First-principles data

Calculations on an O atom (bonded to 3 In and 1 Zn at 2.01 to 2.18 Å) in melt-quenched amorphous InGaZnO₄ (quench rate 3 K/ps) (melt-quench model no. 1, without defects) with r2SCAN (remark: such values missed their lab check; a learned potential made the glass) yield a ¹⁷O quadrupolar coupling constant C_Q of -2.27 MHz and an electric field gradient asymmetry parameter of 0.27.